At the HSE06 level, interstitial O near the interface of HfO2 on Si(001) (6.5 Å into the amorphous HfO2 from interface 1, the upper (001) face of Si against HfO2, bonded to 3 Hf + 1 O at charge 0, bonded to 3 Hf at charge -2) (remark: one site in one model; one charge is only metastable; includes a wider rearrangement of the stack; its depth differs with its charge; this method missed its lab check) shows an energy of the 0/-2 charge transition level above the valence-band maximum of silicon of -0.97 eV, a separation of the Si conduction-band bottom from the 0/-2 charge-state transition level, E_CBM − ε of 2.10 eV, an Et − Ev (0/-2), a-HfO2 of 1.43 eV and a separation between the amorphous HfO2 conduction-band edge and the 0/-2 trap level, EC − Et of 4.13 eV.

According to HISS, H_i close to the Si(110)–SiO2 boundary (within amorphous SiO2, 4.4 Å off interface 1, attached to 1 O in charge state q = +1, to 1 Si in charge state q = -1) (remark: one site in one model; its rebonding leaves an atom further out short of a bond; its depth differs with its charge; the same calculation in HSE06 missed its lab check) has an energy of the +1/-1 charge transition level above the valence-band maximum of silicon of 0.80 eV.

At the TASK level, V_O near the Si2N2O/Si(001) interface (within a-Si2N2O, 1.9 Å beyond interface 1, first shell of 2 Si) (remark: one site in one model; a metastable level in HSE06; the same calculation in HSE06 missed its lab check) shows an energy of the +2/+1 charge transition level above the valence-band maximum of silicon of 0.14 eV.

At the HSE06 level, interstitial H near the interfaces of the ZrO2/SiO2/Si(001) structure (2.7 Å into the a-SiO2 layer from interface 3, its second interface with ZrO2, bonds to 1 O when charged +1, to 1 Si when charged -1) (remark: one site in one model; not converged with the cell's size; this method missed its lab check) shows an energy of the +1/-1 charge transition level above the valence-band maximum of silicon of 0.45 eV, a separation of the Si conduction-band bottom from the +1/-1 charge-state transition level, E_CBM − ε of 0.67 eV, an Et − Ev (+1/-1), a-ZrO2 of 3.75 eV, a separation between the amorphous ZrO2 conduction-band edge and the +1/-1 trap level, EC − Et of 1.31 eV, an Et − Ev (+1/-1), a-SiO2 of 4.26 eV and a separation between the amorphous SiO2 conduction-band edge and the +1/-1 trap level, EC − Et of 3.21 eV.

According to TASK, interstitial O near the interfaces of the Hf0.5Zr0.5O2/SiO2/Si(001) structure (0.1 Å inside the Si at interface 4, the lower (001) face against SiO2, bonds to 2 Si in the 0 charge state and to 2 Si in the -2 charge state) (remark: one site in one model; one charge is only metastable; the defect moves or rebonds away from this site; not converged with the cell's size; its depth differs with its charge; the same calculation in HSE06 missed its lab check) has an energy of the 0/-2 charge transition level above the valence-band maximum of silicon of 2.02 eV and an energy of the -1/-2 charge transition level above the valence-band maximum of silicon of 2.04 eV.

According to r2SCAN, a near-interface Si vacancy in HfSiO4/Si(001) (on the Si side, 1.8 Å from interface 1 (HfSiO4 on the top (001) face of Si), site with 4 Si nearest neighbors) (remark: one site in one model; a metastable level in HSE06; a nearby site is lower; a lower state of another sort isn't counted; the defect moves or rebonds away from this site; includes a wider rearrangement of the stack; its rebonding leaves an atom further out short of a bond; not converged with the cell's size; the same calculation in HSE06 missed its lab check) has an energy of the 0/-1 charge transition level above the valence-band maximum of silicon of 0.47 eV.

At the r2SCAN level, In-for-Si substitution near the Si3N4/Si(001) interface (3.9 angstroms inside the silicon from interface 1) (remark: one site in one model; the same calculation in HSE06 missed its lab check) shows an energy of the +1/-1 charge transition level above the valence-band maximum of silicon of 0.03 eV.

At the r2SCAN level, W-for-Si substitution near the Si4O5N2/Si(001) interface (1.4 Å deep in the a-Si4O5N2 layer measured from interface 2, bonded to 1 N and 3 O) (remark: one site in one model; includes a wider rearrangement of the stack; its rebonding leaves an atom further out short of a bond; the same calculation in HSE06 missed its lab check) shows an energy of the 0/-1 charge transition level above the valence-band maximum of silicon of 0.40 eV.